YTaN₂ (yttrium tantalum nitride) [P6₃/mmc, hexagonal], (112̄0) facet, 6.3 Å thin film; r2SCAN; E_vac − E_F: 3.17 eV
MoTe2 [P21/m]; LDA; density of electronic states g(E) within roughly 0.4 eV on either side of the Fermi level: 0.378 states/eV per atom
Ba₃Al₂GeSi(1 0 0) [Imm2, orthorhombic], 10.7 Å thin film; PBEsol; E_vac − E_F: 2.99 eV
Sc4C3 [I-43d]; M06-SX; computed largest spacing between adjacent energy levels near the Fermi level: 1.278 eV; computed ε(lowest unoccupied) − ε(highest occupied): 1.278 eV
Fe5Ga [Cmmm], (100) surface, 7.8 Å film; r2SCAN; density of electronic states g(E) within roughly 0.2 eV on either side of the Fermi level: 0.603 states/eV per atom; spin polarisation near the Fermi level: -43.54 %; maximum local spin moment: 3.040 μB
TaPO5 [P4/nmm], neutral O interstitial, 28-atom cell; GW (G₀W₀@r²SCAN); computed largest spacing between adjacent energy levels near the Fermi level: 4.753 eV; computed ε(lowest unoccupied) − ε(highest occupied): 4.753 eV
HfZrVS₆ (hafnium zirconium vanadium sulfide) [Cm, monoclinic], ultrathin sheet, thickness 1 layer; HSE06+D3(BJ); computed E_g: 0.97 eV
Hf₂Sb (hafnium antimonide) [I4/mmm, tetragonal]; r2SCAN; cell length a: 3.694 Å; unit-cell edge length c: 9.534 Å
BaMgO₂ (barium magnesium oxide) [Pnma, orthorhombic], (0 1 0) facet, 8.7 Å thin film; LDA (remark: doubtful: it includes the strain energy of another functional's geometry); surface energy σ: 1.50 J m-2
intermetallic La₅Ag₄Sn [P4/mmm, tetragonal]; PBEsol; incompressibility: 58 GPa
Zr12ON3 [P312]; MACE-MPA-0 (machine-learned potential); VRH shear modulus G: 49.99 GPa; Young's modulus (Voigt–Reuss–Hill average): 132.5 GPa; highest phonon frequency at q = 0 for the cell used in the calculation: 453.9 cm⁻¹; enthalpy of mixing ΔH_mix from the P3̄1c end members Zr₃O and Zr₃N: 1.242 meV atom⁻¹; VRH Poisson's ratio: 0.326; polycrystalline longitudinal sound velocity: 5.424 km/s
intermetallic SrAl₄Ga₂ [Pmm2, orthorhombic]; rSCAN; density of electronic states g(E) within roughly 0.4 eV on either side of the Fermi level: 0.277 states/eV per atom
BaMgSiS₄ [P2₁/m, monoclinic]; HSE06; computed largest spacing between adjacent energy levels near the Fermi level: 3.545 eV; computed ε(lowest unoccupied) − ε(highest occupied): 3.545 eV
intermetallic YZrZn₂ [Fm3̄m, cubic]; r2SCAN; cell length a: 6.879 Å
FePdSb₄ (iron palladium antimonide) [P2₁/c, monoclinic], (0 1 0) facet, 12.7 Å thin film; r²SCAN+rVV10 (remark: doubtful: the cells may differ in a second way, such as a distortion that only some of them made, so their differences needn't come from the stated change); E_vac − E_F: 4.38 eV
intermetallic CoNiCu₂(112̄0) [R3m, rhombohedral], 6.2 Å thin film; LDA; magnetic moment per atom: 0.58 μB per atom
Ca₄HfNb₃N₈ (calcium hafnium niobium nitride) [R3̄m, rhombohedral]; HSE06; enthalpy of formation: -1.30 eV per atom
TiSe [P-6m2], (11-20) surface, 10.1 Å film; PBEsol; E_vac − E_F: 3.76 eV
intermetallic Y₂Pt₃AuAl₄ [P4̄m2, tetragonal], Pd_Pt (4-fold site), sublattice concentration 1/12; r2SCAN; cell length a: 4.230 Å; unit-cell edge length c: 10.40 Å; average distance from the dopant site to its 4 nearest neighbors: 2.546 Å; volumetric strain based on volume per atom: 0.050 %
Ca3Pd2Ag7 [C2/m]; r2SCAN; density of electronic states g(E) within roughly 0.4 eV on either side of the Fermi level: 0.388 states/eV per atom
tetramanganese nitride (Mn₄N) [Pm3̄m, cubic], Bi_Mn (12-fold site), 6.25% Bi doping; HSE06 (remark: doubtful); net spin magnetization integrated over the cell: 27.25 μB; maximum local spin moment: 4.116 μB
Rh₂Al₂Ge (rhodium aluminum germanide) [C2/m, monoclinic]; PBEsol+DMFT; largest persistent d-electron local moment in the paramagnet: 0.033 μB; largest equal-time local magnetic moment of any d shell: 1.129 μB; quasiparticle mass renormalization: 1.049
intermetallic Sr₅Zn₆ [Cmmm, orthorhombic], V_Zn⁰ (site 1 of 3), 33 atoms/cell; r2SCAN; maximum change in position of a host atom: 0.183 Å
Ge2SeTe [R3m]; PBEsol; enthalpy of formation: -0.17 eV per atom